First-principles data

formula & method & remark & bond dissociation enthalpy, ΔH_298 [kJ mol⁻¹] \\
\hline
gas-phase reaction Cr(PF3)6 → Cr(PF3)5 + PF3 & ωB97M(2)//PBE0-D3(BJ) & this method missed its lab check & 227.1 \\
gas-phase reaction MoO2(OEt)2 → MoO2(OEt) + OEt & CCSD(T)//PBE0-D3(BJ) & not checked against measurements & 407.7 \\